formula  symmetry  system  method  remark  surface energy per unit area [J m-2]
(11$\bar{2}$1) Hf$_3$Ru$_3$SnAs$_2$ surface  P$\bar{6}$2m  -  r²SCAN  -  1.69
As3Te4  R-3m  (01-18) surface  LDA  perhaps lowered by a distortion  0.38
(11$\bar{2}$8) La$_4$Pt$_3$Te surface  P6$_3$/mmc  -  r²SCAN+rVV10  -  1.16
(10$\bar{1}$0) Zr$_5$Sn$_3$ surface  P6$_3$/mcm  -  r²SCAN+rVV10  -  1.79
(001) arsenopyrite-type OsAsS surface  -  -  r²SCAN  -  1.45
(001) Nb$_3$Se$_2$ surface  I4/mmm  -  r²SCAN+rVV10  -  0.25
(211) CsCl-type LaIn surface  Pm$\bar{3}$m  -  r²SCAN  -  0.87
CaCu6In6  Immm  (110) surface  r²SCAN  -  0.90
(013) La$_4$Sb$_3$O$_4$ surface  Amm2  -  r²SCAN+rVV10  -  0.79
(01$\bar{1}$1) 1T-molybdenum disulfide surface  -  -  r²SCAN+rVV10  perhaps lowered by a distortion  0.30
(116) HfTiSb surface  I4/mmm  -  r²SCAN  -  1.54
(311) Tl$_4$Nb$_4$O$_{13}$ surface  F$\bar{4}$3m  -  r²SCAN+rVV10  -  0.90
(11$\bar{2}$0) Ni$_2$HfSb surface  P6$_3$/mmc  no spin  r²SCAN+rVV10  -  1.98
(110) Nb$_5$Ge$_3$ surface  I4/mcm  -  r²SCAN  -  2.28
(310) InSn$_4$Bi surface  C2/m  -  RPBE  perhaps lowered by a distortion  0.17
(310) Y$_2$Cu$_2$Ag surface  P4/mbm  -  r²SCAN+rVV10  -  1.40